First-principles data

Compound; Space group; System; Method; Result
Mn3NiMgO8; R-3m; -; r2SCAN+U; calculated least direct gap 2.43 eV
(0001) Mg2SI2 surface; P-3c1; -; r2SCAN+rVV10; surface energy 0.10 J/m²
Al5GaO9; P-3; -; DFT-HSE06; calculated least direct gap 7.13 eV
(10-12) Ga3Ta surface; P6/mmm; -; DFT-r2SCAN; surface energy 1.05 J/m²
alpha-zirconium molybdate; -; -; DFT-HSE06; "calculated least direct gap 4.58 eV; calculated band gap with spin-orbit coupling 4.46 eV"
Pb8LiK7O12; P1; neutral vacancy on the Pb sublattice (VPb); DFT-r2SCAN; change of the net moment by a vacancy 0.00 μB
LaYI2Cl4; Amm2; -; DFT-HSE06; net magnetic moment 0.00 μB per atom
Hf4ScN4; I4/m; -; DFT-r2SCAN; volume 12.9 Å³ per atom